With DFT-LDA, we obtain for Pb6Se5 in C2/m (remark: doubtful: it includes the strain energy of another functional's geometry) a ΔE_f of -0.35 eV per atom.
With SCAN+rVV10, we obtain for monoclinic CaCdCl₂O₂Pb in Cm a ΔE_f of -1.93 eV per atom.
Calculations on YScSe2 in P4/mmm with HSE06 hybrid DFT yield a ΔE_f of -1.82 eV per atom.
Calculations on orthorhombic Au₂Cu₂ScSn in Imm2 with r2SCAN meta-GGA yield a ΔE_f of -0.27 eV per atom.
With DFT (PBEsol), we obtain for orthorhombic AlBrH in Immm a ΔE_f of -0.14 eV per atom.
Calculations on WPt3 in Pmmm with DFT (PBEsol) yield a ΔE_f of -0.26 eV per atom.
With DFT (PBEsol), we obtain for hexagonal CuPbSr in P6₃/mmc a ΔE_f of -0.25 eV per atom.
With HSE06 hybrid DFT, we obtain for trigonal P₂TiW in P3̄m1 a ΔE_f of -0.84 eV per atom.
With r2SCAN+rVV10+SOC, we obtain for monoclinic K₃NaSe₄Zn₂ in Cm a ΔE_f of -1.18 eV per atom.
With r2SCAN+SOC, we obtain for orthorhombic GaHfW in Imma a ΔE_f of -0.27 eV per atom.
With DFT-LDA, we obtain for orthorhombic BaMgSe₃Zn in Cmcm a ΔE_f of -1.40 eV per atom.
Calculations on monoclinic CsPbRbS₄Th in P2/m with r2SCAN meta-GGA yield a ΔE_f of -1.66 eV per atom.
Calculations on tetragonal Cu₂NaSe₄V in P4̄2m with r2SCAN meta-GGA yield a ΔE_f of -0.73 eV per atom.
Calculations on orthorhombic Ga₃PdSr₂ in Pmm2 with optB88-vdW (remark: doubtful: it relaxed to a cell whose proportions differ from the given one's by over 8%) yield a ΔE_f of -0.62 eV per atom.
With MACE-MPA-0 (machine-learned potential), we obtain for RhIn2 in I4/mcm a ΔE_f of -0.36 eV per atom.
Calculations on orthorhombic BiF₂S₂Sb in Pmn2₁ with HSE06+D3(BJ) yield a ΔE_f of -1.29 eV per atom.
With DFT (PBEsol), we obtain for RbLiSO4 in F-43m a ΔE_f of -1.97 eV per atom.
With MACE-MPA-0+D3(BJ) (machine-learned potential), we obtain for Ca3BAsO3 in P63/mmc a ΔE_f of -2.53 eV per atom.
With SOGGA, we obtain for hexagonal NiSiV in P6₃/mmc a ΔE_f of -0.62 eV per atom.
With r2SCAN meta-GGA, we obtain for rhombohedral ordered Cd₀.₄Zn₀.₆Te in R3m a ΔE_f of -0.54 eV per atom.
Calculations on Pd2CuAs in Fm-3m with DFT (PBEsol) yield a ΔE_f of -0.22 eV per atom.
Calculations on AlScCu2O2Te2 in P4mm with MACE-MPA-0 (machine-learned potential) yield a ΔE_f of -1.42 eV per atom.
Calculations on rhombohedral LaO₃Y in R3̄ with r2SCAN meta-GGA yield a ΔE_f of -3.79 eV per atom.
With PBEsol+D3, we obtain for tetragonal BaCa₃H₄N₄ in I4mm a ΔE_f of -1.02 eV per atom.
With rev-vdW-DF2, we obtain for cubic MoN₂ in Fd3̄m a ΔE_f of -0.04 eV per atom.
Calculations on tetragonal ordered TiCd₀.₇₅Hg₀.₂₅ in I4/mmm with DFT (PBEsol) yield a ΔE_f of -0.05 eV per atom.
With DFT-LDA, we obtain for orthorhombic CoCuPt in Imm2 a ΔE_f of 0.00 eV per atom.
With DFT-LDA, we obtain for Mo3N2 in R-3c (remark: doubtful: it includes the strain energy of another functional's geometry) a ΔE_f of -0.62 eV per atom.
Calculations on orthorhombic C₄MoV₃ in Pmm2 with DFT (PBEsol) yield a ΔE_f of 0.21 eV per atom.
With HSE06 hybrid DFT, we obtain for tetragonal AgAu₂ in I4/mmm (remark: doubtful: it includes the strain energy of another functional's geometry) a ΔE_f of 0.00 eV per atom.
Calculations on Ru5TiSi4 in P4/mmm with HSE06 hybrid DFT (remark: doubtful: it includes the strain energy of another functional's geometry) yield a ΔE_f of -0.88 eV per atom.
With PET-MAD-S 1.6 (machine-learned potential), we obtain for monoclinic ordered Lu₂Se₂.₅S₀.₅ in Pm a ΔE_f of -2.10 eV per atom.